Calculated properties

Compound; Symmetry; System; Method; Remark; Result; expt.
CdRu₂Hf; #123; -; PBEsol+SOC; -; "mean density of states in a window of roughly ±0.2 eV centred on E_F 1.046 states/eV per atom; largest local magnetic moment (spin contribution) 0.269 μ_B; magnitude of the largest atomic orbital magnetic moment 0.022 μ_B"; -
PdCo₄Fe; #10; -; N12; -; "mean density of states in a window of roughly ±0.2 eV centred on E_F 1.001 states/eV per atom; spin polarization near E_F -73.64 %; largest local magnetic moment (spin contribution) 2.610 μ_B"; -
GaCuSc₂; #123; -; SG4; -; "mean density of states in a window of roughly ±0.2 eV centred on E_F 0.868 states/eV per atom; polycrystalline shear modulus in the Voigt-Reuss-Hill approximation 47.13 GPa; E_VRH 120.7 GPa; elastic constant C11 172.3 GPa; elastic constant C12 27.54 GPa; elastic constant C13 75.04 GPa"; -
HfTa3C2As2; P3m1; -; DFT-HSE06; -; mean density of states in a window of roughly ±0.2 eV centred on E_F 0.187 states/eV per atom; -
ZnRh₂Ti; #225; -; rMS-RPBEl; -; mean density of states in a window of roughly ±0.2 eV centred on E_F 0.133 states/eV per atom; -
Mg3Ca; P63/mmc; -; DFT-PBEsol; -; mean density of states in a window of roughly ±0.2 eV centred on E_F 0.628 states/eV per atom; -
CoTeI; #59; +0.8% uniaxial strain along [100]; rVV10; -; "mean density of states in a window of roughly ±0.2 eV centred on E_F 0.517 states/eV per atom; strain-induced change in total energy 0.561 meV atom⁻¹; longitudinal stress in uniaxial tension (+) or compression (−) 0.819 GPa"; -
ZnLi₂AsS₄; #121; -; r²SCAN+SOC; doubtful: the average over energy may be far from the value at the Fermi level itself, and can even change the other way; mean density of states in a window of roughly ±0.2 eV centred on E_F 0.375 states/eV per atom; -
Ga₃MgCa; #119; -; DFT-r2SCAN; -; "mean density of states in a window of roughly ±0.2 eV centred on E_F 0.217 states/eV per atom; polarization-averaged intraband plasma energy 4.735 eV; in-plane Drude plasma frequency 5.201 eV; intraband plasma frequency ω_p (E ∥ c) 3.627 eV; direction-averaged resistivity scaling figure of merit (ρ_0λ) 20.54 10⁻¹⁶ Ω m²; product of resistivity and electron mean free path in the ab plane 17.30 10⁻¹⁶ Ω m²"; -
In₄NSb₃; #38; -; DFT-HSE06; -; mean density of states in a window of roughly ±0.2 eV centred on E_F 0.222 states/eV per atom; -
GeV₂S₄Se₂; #164; -; rVV10; -; "mean density of states in a window of roughly ±0.2 eV centred on E_F 0.350 states/eV per atom; spin polarization near E_F 41.04 %; polycrystalline shear modulus in the Voigt-Reuss-Hill approximation 23.47 GPa; E_VRH 58.63 GPa; elastic constant C11 116.6 GPa; elastic constant C12 26.21 GPa"; -
In₄NPAs₂; #160; +2% uniaxial strain along [1-100]; DFT-HSE06; -; "mean density of states in a window of roughly ±0.2 eV centred on E_F 0.048 states/eV per atom; strain-induced change in total energy 1.967 meV atom⁻¹; longitudinal stress in uniaxial tension (+) or compression (−) 1.317 GPa"; -
Ge₂SiC; #25; +3% biaxial strain in the (001) plane; WC; -; "mean density of states in a window of roughly ±0.2 eV centred on E_F 0.212 states/eV per atom; ⟨v_F⟩ 8.742 10⁵ m/s"; -
Al₃Ir₄W; #123; -; DFT (LDA); -; mean density of states in a window of roughly ±0.2 eV centred on E_F 0.286 states/eV per atom; -
B2 MgAu; #221; -; HSE12+SOC; -; "mean density of states in a window of roughly ±0.2 eV centred on E_F 0.239 states/eV per atom; ⟨v_F⟩ 15.39 10⁵ m/s"; -
InB₄NSb₄; #160; -; DFT-r2SCAN; -; mean density of states in a window of roughly ±0.2 eV centred on E_F 0.058 states/eV per atom; -
CrMoW₂; #225; -; DFT-PBEsol; -; "mean density of states in a window of roughly ±0.2 eV centred on E_F 0.508 states/eV per atom; ⟨v_F⟩ 3.987 10⁵ m/s; polycrystalline shear modulus in the Voigt-Reuss-Hill approximation 141.6 GPa; E_VRH 367.0 GPa; elastic constant C11 531.3 GPa; elastic constant C12 184.6 GPa"; -
WTiZr; #74; -; DFT-PBEsol; -; "mean density of states in a window of roughly ±0.2 eV centred on E_F 1.358 states/eV per atom; polycrystalline shear modulus in the Voigt-Reuss-Hill approximation 38.32 GPa; E_VRH 106.5 GPa; polarization-averaged intraband plasma energy 3.582 eV; direction-averaged resistivity scaling figure of merit (ρ_0λ) 10.90 10⁻¹⁶ Ω m²; ν_VRH 0.389"; -
TlNb₈; #69; on the lattice of Nb8Al; optB86b-vdW; -; mean density of states in a window of roughly ±0.2 eV centred on E_F 0.906 states/eV per atom; -
In2Sb; C2/m; -; optB86b-vdW; -; mean density of states in a window of roughly ±0.2 eV centred on E_F 0.497 states/eV per atom; -
Ir₅V; #123; on the lattice of VPt5; DFT-HSE06; -; mean density of states in a window of roughly ±0.2 eV centred on E_F 0.759 states/eV per atom; -
TaSi2; Cmcm; -; DFT-HSE06; -; mean density of states in a window of roughly ±0.2 eV centred on E_F 0.323 states/eV per atom; -
AlZr; #62; -; DFT-r2SCAN; -; mean density of states in a window of roughly ±0.2 eV centred on E_F 0.429 states/eV per atom; -
Al₂Ag₃TaTi₄; #99; -; SCAN; -; mean density of states in a window of roughly ±0.2 eV centred on E_F 0.963 states/eV per atom; -
TaCu3; Pm-3m; -; rev-vdW-DF2; -; "mean density of states in a window of roughly ±0.2 eV centred on E_F 1.518 states/eV per atom; ⟨v_F⟩ 2.352 10⁵ m/s"; -
Ga₂Ta₃HfN₂; #156; -; DFT (LDA); -; mean density of states in a window of roughly ±0.2 eV centred on E_F 0.396 states/eV per atom; -
Al₅Ta; #123; -; DFT-HSE06; -; mean density of states in a window of roughly ±0.2 eV centred on E_F 0.437 states/eV per atom; -
Ag (elemental silver); #225; +1.5% biaxial strain in the (110) plane; DFT-PBEsol; -; "mean density of states in a window of roughly ±0.2 eV centred on E_F 0.266 states/eV per atom; ⟨v_F⟩ 14.10 10⁵ m/s; polarization-averaged intraband plasma energy 9.147 eV; direction-averaged resistivity scaling figure of merit (ρ_0λ) 8.426 10⁻¹⁶ Ω m²; strain-induced change in total energy 3.923 meV atom⁻¹; ⟨σ_∥⟩ (tension positive) 2.633 GPa"; unstrained Ag (Fm-3m): plasma energy 9 eV (approximate, Drude plasma energy)
Cu₄ScMg; #216; -; DFT-PBEsol; -; "mean density of states in a window of roughly ±0.2 eV centred on E_F 0.529 states/eV per atom; polycrystalline shear modulus in the Voigt-Reuss-Hill approximation 58.00 GPa; E_VRH 149.1 GPa; elastic constant C11 174.9 GPa; elastic constant C12 86.43 GPa; elastic constant C44 69.52 GPa"; -
AlRuY; #187; -; BEEF-vdW; -; "mean density of states in a window of roughly ±0.2 eV centred on E_F 0.676 states/eV per atom; ⟨v_F⟩ 4.621 10⁵ m/s"; -
ZnRhSr; #187; -; MS2; -; "mean density of states in a window of roughly ±0.2 eV centred on E_F 0.352 states/eV per atom; ⟨v_F⟩ 6.893 10⁵ m/s"; -
Ni₅Ti; #65; -3% uniaxial strain along [001]; DFT (LDA); -; "mean density of states in a window of roughly ±0.2 eV centred on E_F 0.979 states/eV per atom; strain-induced change in total energy 5.047 meV atom⁻¹; longitudinal stress in uniaxial tension (+) or compression (−) -4.917 GPa"; -